rhombohedral Na2AgPbCl6 (space group R3, rhombohedral), Mg at the Na position (Mg_Na) (site 1 of 2), 1 in 8; HSE06 hybrid DFT; average DOS within approximately ±0.4 eV of the Fermi level 0.223 states/eV per atom
Hf3ZrW2Si6C12 (space group P31m); PET-OMat-S (machine-learned potential); Voigt–Reuss–Hill shear modulus 65.87 GPa; isotropic Young's modulus in the Voigt–Reuss–Hill (VRH) scheme 175.9 GPa; largest normal-mode wavenumber at the simulation cell's Brillouin-zone center 777.6 1/cm; mixing enthalpy with respect to P3m1 HfZrSi2C4 and P3m1 HfWSi2C4 -13.50 meV atom⁻¹; isotropic Poisson ratio (VRH) 0.335; polycrystalline longitudinal sound velocity 6.119 km s⁻¹
CsAgCl2 (space group P4/nmm), (001) surface, 9.7 Å film; HSEsol; computed direct band gap 3.956 eV
monoclinic W3SiGe5 (space group C2, monoclinic); r2SCAN meta-GGA; Voigt–Reuss–Hill shear modulus 115.8 GPa; isotropic Young's modulus in the Voigt–Reuss–Hill (VRH) scheme 290.0 GPa; mixing enthalpy with respect to P6222 WSi2 and P6222 WGe2 16.43 meV atom⁻¹; isotropic Poisson ratio (VRH) 0.252; polycrystalline longitudinal sound velocity 5.449 km s⁻¹; S-wave velocity of the polycrystalline material 3.137 km s⁻¹
monoclinic MgGa5 (space group C2/m, monoclinic), neutral interstitial B (B_i), 36-atom cell, Mg-rich; r2SCAN meta-GGA; ΔEf 1.27 eV
rhombohedral KClF2 (space group R-3m, rhombohedral), Br at the Cl position (Br_Cl), 1 in 8; r2SCAN meta-GGA; ΔE_sub -0.44 eV
orthorhombic LaAuGaAl2 (space group Imm2, orthorhombic); DFT-LDA; average DOS within approximately ±0.2 eV of the Fermi level 0.271 states/eV per atom
Pt3Ni5 (space group P4/mmm), (110) surface, 7.5 Å film; HSE06 hybrid DFT; net magnetic moment μ 0.80 Bohr magnetons per atom
Y4S3O4 (space group Amm2), F substituting for O (site 2 of 3), 1 in 12; r2SCAN meta-GGA (remark: doubtful); computed width of the largest electronic gap close to EF 1.190 eV
LiCaCoH6 (space group F-43m), (110) surface, 4.7 Å film; DFT-LDA; electron affinity 2.73 eV
tetragonal Hf4FePt (space group P4/mcc, tetragonal), Al at the Fe position (Al_Fe), 1 in 4; DFT (PBEsol); average DOS within approximately ±0.4 eV of the Fermi level 1.172 states/eV per atom
Pb6Te3SeBr4 (space group P1); PET-MAD-S 1.6 (machine-learned potential); S-wave velocity of the polycrystalline material 1.140 km s⁻¹; θD from elastic constants 112.2 K
tetragonal Ca2RhNiGe2 (space group P-4m2, tetragonal), Fe at the Rh position (Fe_Rh), 1 in 4; r2SCAN meta-GGA; ΔE_sub 0.92 eV
tetragonal NbGeAs (space group P4/nmm, tetragonal); r2SCAN meta-GGA; atomic volume 17.0 Å³/atom
ilmenite-type CaSnO3, Co at the Ca position (Co_Ca), 1 in 8; optB88-vdW; net μ_spin per cell 3.005 μ_B; largest on-site spin moment 2.572 μ_B
In3GaPAs3 (space group P3m1), (11-20) surface, 8.4 Å film; PBEsol+D3(BJ) (remark: doubtful: it includes the strain energy of another functional's geometry); surface energy σ 0.78 J/m^2
rhombohedral Y3N2 (space group R-3m, rhombohedral), neutral Y vacancy (V_Y) (3-fold site), 35-atom cell; DFT (PBEsol); average DOS within approximately ±0.4 eV of the Fermi level 0.565 states/eV per atom
ZrAg4, (001) thin film, about 14 Å thick ({110} on the underlying cubic axes), with Cd for the outermost Ag; HSE12+SOC; computed band gap 0.00 eV
HgZnSeTe (space group P3m1); Stillinger-Weber (force field); atomic volume 28.0 Å³/atom
orthorhombic Sr2SiO4 (space group Fddd, orthorhombic), (010) face, 5.1 Å film; HSE06 hybrid DFT; computed direct band gap 4.091 eV
hexagonal Li6AgPdGa4Al6 (space group P-62m, hexagonal); DFT (PBEsol); atomic volume 15.5 Å³/atom
hexagonal LaB7C (space group P-6m2, hexagonal); r2SCAN meta-GGA (remark: doubtful: the cell and its end members may not have kept one structure); mixing enthalpy with respect to P6/mmm LaC8 and P6/mmm LaB8 -78.33 meV atom⁻¹
Al4Se3STe2 (space group Cm); B1WC; mixing enthalpy with respect to I41md Al2Se2Te and I41md Al2S2Te 0.639 meV atom⁻¹
monoclinic Cu2ZnSiS3Se (space group Cm, monoclinic), (010) face, 3.7 Å film; r2SCAN meta-GGA; ionization energy 5.81 eV
monoclinic LuIn8As9 (space group Cm, monoclinic), middle pair; HSE06 hybrid DFT; shortest Lu–Lu distance 6.127 Å
Ba2Sr2Cu (space group P4/mmm), Au substituting for Cu, 12.5% Au; r2SCAN meta-GGA; a-axis lattice constant 6.278 Å; c lattice constant 6.407 Å; average distance from the dopant site to its 6 nearest neighbors 3.174 Å; relative variation of the volume per atom 0.210 %
hexagonal Y3PtZn3Si2 (space group P-62m, hexagonal), (10-10) face, 5.9 Å film; HSE06 hybrid DFT (remark: doubtful); average DOS within approximately ±0.2 eV of the Fermi level 0.288 states/eV per atom
tetragonal Cu8In (space group I4/mmm, tetragonal), (100) face, 15.5 Å film; HSE06 hybrid DFT (remark: doubtful); average DOS within approximately ±0.2 eV of the Fermi level 0.268 states/eV per atom
hexagonal SrPtAs (space group P-6m2, hexagonal), (11-20) face, 10.6 Å film; HSEsol; average DOS within approximately ±0.2 eV of the Fermi level 0.305 states/eV per atom
monoclinic LiFeMoO4Cl (space group P21/m, monoclinic), Ga at the Fe position (Ga_Fe), 1 in 4; HSE06 hybrid DFT (remark: doubtful); computed width of the largest electronic gap close to EF 1.845 eV
tetragonal ScZrTe (space group P4/nmm, tetragonal); vdW-DF (remark: doubtful: it includes the strain energy of another functional's geometry); formation enthalpy -0.61 eV per atom
Au4Ag5 (space group I4/mmm); r2SCAN meta-GGA; atomic volume 17.4 Å³/atom